At the r²SCAN+rVV10 level, C16H14IN3O2 (space group No. 1) shows an elastic tensor component C44 of 5.9 GPa, an elastic tensor component C55 of 3.8 GPa, an elastic tensor component C66 of 4.9 GPa, an elastic tensor component C14 of -1.1 GPa, an elastic tensor component C15 of -0.3 GPa and an elastic tensor component C16 of -0.1 GPa. At the r²SCAN+rVV10 level, AgAlTeS (space group No. 9) shows an elastic tensor component C46 of -2.3 GPa. At the DFT-r2SCAN level, Sr3In2Sn2 (space group No. 71) shows an elastic tensor component C44 of 14.9 GPa, an elastic tensor component C55 of 24.2 GPa and an elastic tensor component C66 of 27.0 GPa. According to DFT-r2SCAN, AgZn6Al3 (space group P-3m1) has an elastic tensor component C11 of 122 GPa, an elastic tensor component C12 of 64.1 GPa, an elastic tensor component C13 of 82.7 GPa, an elastic tensor component C33 of 128 GPa, an elastic tensor component C44 of 50.2 GPa and an elastic tensor component C14 of -19.2 GPa. According to DFT-r2SCAN, NbMnP (space group No. 62) has an elastic tensor component C44 of 137 GPa, an elastic tensor component C55 of 112 GPa and an elastic tensor component C66 of 162 GPa. At the r²SCAN+U level, Ni3Fe4(PO4)6 (space group No. 2) shows an elastic tensor component C45 of -0.6 GPa, an elastic tensor component C46 of 2.1 GPa and an elastic tensor component C56 of 1.0 GPa. At the r²SCAN+U level, Mn4O7 (space group No. 2) shows an elastic tensor component C44 of 72.1 GPa, an elastic tensor component C55 of 98.7 GPa, an elastic tensor component C66 of 82.2 GPa, an elastic tensor component C14 of 9.1 GPa, an elastic tensor component C15 of -11.8 GPa and an elastic tensor component C16 of -22.7 GPa. At the DFT-r2SCAN level, Ca2Ni5B4 (space group C2/m) shows an elastic tensor component C44 of 60.1 GPa, an elastic tensor component C55 of 47.6 GPa, an elastic tensor component C66 of 104 GPa, an elastic tensor component C15 of 30.2 GPa, an elastic tensor component C25 of -9.9 GPa and an elastic tensor component C35 of 6.3 GPa. At the DFT-r2SCAN level, BeAl2Se4 (space group No. 82) shows an elastic tensor component C16 of 0.1 GPa. According to DFT-r2SCAN, NaCu2(SeO4)2(OH)2 (space group C2/m) has an elastic tensor component C46 of 9.8 GPa. According to r²SCAN+U, Bi2NiMnO6 (space group No. 146) has an elastic tensor component C11 of 244 GPa, an elastic tensor component C12 of 129 GPa, an elastic tensor component C13 of 70.5 GPa, an elastic tensor component C33 of 168 GPa, an elastic tensor component C44 of 66.9 GPa and an elastic tensor component C14 of 6.0 GPa. According to DFT-r2SCAN, Y6PtAs2S3 (space group C2/m) has an elastic tensor component C11 of 167 GPa, an elastic tensor component C12 of 36.9 GPa, an elastic tensor component C13 of 39.1 GPa, an elastic tensor component C22 of 151 GPa, an elastic tensor component C23 of 70.5 GPa and an elastic tensor component C33 of 146 GPa. According to r²SCAN+rVV10, AgSbTe (space group No. 12) has an elastic tensor component C44 of 26.9 GPa, an elastic tensor component C55 of 21.8 GPa, an elastic tensor component C66 of 17.5 GPa, an elastic tensor component C15 of -6.8 GPa, an elastic tensor component C25 of 15.4 GPa and an elastic tensor component C35 of 8.3 GPa. According to r²SCAN+U, Ga2TiF8 (space group No. 12) (remark: elastically unstable) has an elastic tensor component C44 of -2.8 GPa, an elastic tensor component C55 of 28.2 GPa, an elastic tensor component C66 of 12.9 GPa, an elastic tensor component C15 of -25.8 GPa, an elastic tensor component C25 of -2.4 GPa and an elastic tensor component C35 of -30.4 GPa. At the r²SCAN+rVV10 level, PHSF2 (space group No. 14) shows an elastic tensor component C11 of 19.7 GPa, an elastic tensor component C12 of 7.4 GPa, an elastic tensor component C13 of 7.6 GPa, an elastic tensor component C22 of 19.2 GPa, an elastic tensor component C23 of 2.6 GPa and an elastic tensor component C33 of 17.7 GPa. According to r²SCAN+rVV10, C8H8N6NiS2 (space group No. 14) has an elastic tensor component C11 of 38.8 GPa, an elastic tensor component C12 of 7.4 GPa, an elastic tensor component C13 of 6.1 GPa, an elastic tensor component C22 of 44.7 GPa, an elastic tensor component C23 of 9.1 GPa and an elastic tensor component C33 of 23.3 GPa. According to DFT-r2SCAN, Pd5Pt2Ag2 (space group P-1) has an elastic tensor component C11 of 278 GPa, an elastic tensor component C12 of 139 GPa, an elastic tensor component C13 of 123 GPa, an elastic tensor component C22 of 281 GPa, an elastic tensor component C23 of 125 GPa and an elastic tensor component C33 of 283 GPa. At the DFT-r2SCAN level, CeAg3F7 (space group Cm) shows an elastic tensor component C44 of 10.3 GPa, an elastic tensor component C55 of 8.0 GPa, an elastic tensor component C66 of 12.4 GPa, an elastic tensor component C15 of -15.9 GPa, an elastic tensor component C25 of -5.3 GPa and an elastic tensor component C35 of -10.3 GPa. According to r²SCAN+rVV10, C13H14BN3O (space group No. 1) has an elastic tensor component C45 of 0.6 GPa, an elastic tensor component C46 of -2.3 GPa and an elastic tensor component C56 of -0.5 GPa. According to r²SCAN+U, GdMo16O44 (space group P1) has an elastic tensor component C45 of 2.1 GPa, an elastic tensor component C46 of -1.8 GPa and an elastic tensor component C56 of 0.6 GPa. At the r²SCAN+rVV10 level, NbAsO4 (space group No. 2) shows an elastic tensor component C11 of 210 GPa, an elastic tensor component C12 of 89.1 GPa, an elastic tensor component C13 of 13.7 GPa, an elastic tensor component C22 of 235 GPa, an elastic tensor component C23 of 12.2 GPa and an elastic tensor component C33 of 25.7 GPa. According to DFT-r2SCAN, LiAgIn2S4 (space group I-4) has an elastic tensor component C11 of 59.2 GPa, an elastic tensor component C12 of 39.9 GPa, an elastic tensor component C13 of 42.6 GPa, an elastic tensor component C33 of 62.1 GPa, an elastic tensor component C44 of 24.6 GPa and an elastic tensor component C66 of 22.8 GPa. According to DFT-r2SCAN, RhIr2Ga3 (space group P4/mmm) has an elastic tensor component C11 of 333 GPa, an elastic tensor component C12 of 185 GPa, an elastic tensor component C13 of 184 GPa, an elastic tensor component C33 of 330 GPa, an elastic tensor component C44 of 76.1 GPa and an elastic tensor component C66 of 77.1 GPa. According to DFT-r2SCAN, ZnInGaSe2S2 (space group No. 1) has an elastic tensor component C24 of -5.8 GPa, an elastic tensor component C25 of -0.2 GPa, an elastic tensor component C26 of -0.5 GPa, an elastic tensor component C34 of -4.9 GPa, an elastic tensor component C35 of 0.1 GPa and an elastic tensor component C36 of 0.0 GPa.